DFT results

According to HSE06 on r2SCAN+rVV10 geometries, the 180° polarization domain wall on the (010) plane of orthorhombic HfO2 (space group No. 29, Pca2_1) (Pbca-like wall (tetragonal pattern reversed, polar layers in register), +1% biaxial strain across the polar axis) (remark: not checked against measurements) has a domain wall formation energy (DWE) of 3.2 mJ/m².